GaInAsBi (R3m) by AM05 → formation energy from the elements -0.09 eV per atom
Ni2TlS2 (I4/mmm) by PET-OMat-S (machine-learned potential) → formation energy from the elements -0.33 eV per atom
bismuth monoselenide (P21/c) by vdW-DF-C09 → formation energy from the elements -0.21 eV per atom [measured: BiSe (P-3m1): formation enthalpy = -48.1 kJ/mol (298.15 K, direct synthesis calorimetry)]
Hf2Ag (Cmmm) by PBEsol → formation energy from the elements 0.08 eV per atom
Na2Cd2CTe (Pmm2) by PBEsol → formation energy from the elements 0.25 eV per atom
TiIrPd2Si4 (Pm) by r2SCAN (remark: doubtful: it includes the strain energy of another functional's geometry) → formation energy from the elements -0.44 eV per atom
WCu (P4/mmm) by PBEsol → formation energy from the elements 0.36 eV per atom
FeCo2PtNi4 (P-4m2) by r2SCAN+rVV10 (remark: doubtful: it includes the strain energy of another functional's geometry) → formation energy from the elements -0.08 eV per atom
Zr2Pd3AlCl2 (I-4m2) by SevenNet-0 (machine-learned potential) (remark: doubtful: it includes the strain energy of another functional's geometry) → formation energy from the elements -0.93 eV per atom
Ca2TiSnO6 (P4/mmm) by LDA (remark: doubtful: it includes the strain energy of another functional's geometry) → formation energy from the elements -2.99 eV per atom
boron nitride (Fmm2) by SevenNet-0 (machine-learned potential) (remark: doubtful: it includes the strain energy of another functional's geometry) → formation energy from the elements -1.33 eV per atom [measured: BN (hexagonal, P63/mmc): formation enthalpy = -254.4 kJ/mol (298 K)]
Pb3S2Se (P-3m1) by PBE (remark: doubtful: it includes the strain energy of another functional's geometry) → formation energy from the elements -0.54 eV per atom
CoZnO2 (P3m1) by PBEsol → formation energy from the elements -1.04 eV per atom
MgGeO2 (C2/m) by RPBE (remark: doubtful: it includes the strain energy of another functional's geometry) → formation energy from the elements -1.52 eV per atom
FeTi2Te3Se (Cm) by vdW-DF-C09 → formation energy from the elements -0.59 eV per atom
Mg2LaPt9 (R-3m) by PET-OMat-S (machine-learned potential) → formation energy from the elements -0.67 eV per atom
FeAsP (P41212) by PBE → formation energy from the elements -0.01 eV per atom
AlGa2N3 (Fmm2) by r2SCAN+rVV10 → formation energy from the elements -0.58 eV per atom
W4GaSe8 (F-43m) by PET-MAD-S 1.6 (machine-learned potential) → formation energy from the elements -0.54 eV per atom
Co3NiTe4 (P2/m) by MACE-MPA-0 (machine-learned potential) → formation energy from the elements -0.11 eV per atom
ordered ZnS0.875Se0.125 (P3m1) by MACE-MPA-0 (machine-learned potential) → formation energy from the elements -0.80 eV per atom
B2NSb (P-6m2) by rVV10 → formation energy from the elements 1.57 eV per atom
In3ScAl2N6 (P31m) by r2SCAN → formation energy from the elements -0.84 eV per atom
ordered W0.5Mo0.5SeTe (P3m1) by PBE (remark: doubtful: it includes the strain energy of another functional's geometry) → formation energy from the elements -0.29 eV per atom